Calculated properties

We ran HSE on Zn$_{2}$GaZr (space group I4/mmm, #139) (remark: without LO-TO splitting) and found that its ω$_{max}$(Γ) is 222 cm-1.
We ran r²SCAN on ZnHg$_{3}$S$_{2}$Te$_{2}$ (space group Pmm2, #25) (-2.4% equibiaxial strain in (001)) and found that its energy difference ΔE with respect to the unstrained lattice is 5.120 meV/atom and its mean in-plane stress (negative in compression) is -1.211 GPa.